First-principles data

With GGA-PBE, we obtain for MgAu₄ (I4/m, tetragonal) a density of 15.11 g/cm³, an energy above competing phases of 0 meV/atom, a cohesive energy of 3.07 eV/atom and a states at Fermi level of 0.29 per eV per atom.
Calculations on HgPtF₆ (R3̄, rhombohedral) with an optimally tuned hybrid (PBE-based) yield a tuned share of exact exchange at short range of 36.3 % and a spread of the Wannier function that it's tuned on of 3.36 Å².
With GGA-PBE, we obtain for copper(II) oxide (CuO) (I4/mmm, tetragonal) a largest atomic moment of 0.35 μB, a magnetisation of 0.00 T, a size of the spin polarisation at Fermi level of 0.0 % and a lead of parallel spins over the best other order of -11 meV per magnetic atom. In experiments on CuO (phase not stated), the ordered moment is 0.68 μB (for Cu, very low temperature).
With r2SCAN+rVV10, we obtain for NbSiSb (P4/nmm, tetragonal) a net moment of 0.00 μB per atom.
Calculations on LaAuSn (P6̄2m, hexagonal) (treated as non-magnetic) with r²SCAN yield a calculated band gap of 0.00 eV.
Calculations on PtPoI₈ (C2, monoclinic) with r2SCAN+rVV10 yield a density of 6.03 g/cm³, an energy above competing phases of 29 meV/atom and a cohesive energy of 2.19 eV/atom.
Calculations on RbCoF₄ (Aem2, orthorhombic) with r2SCAN+U yield a calculated least direct gap of 2.66 eV.
With r²SCAN, we obtain for lithium zinc nitride (LiZnN) (I4̄, tetragonal) a net moment of 0.00 μB per atom.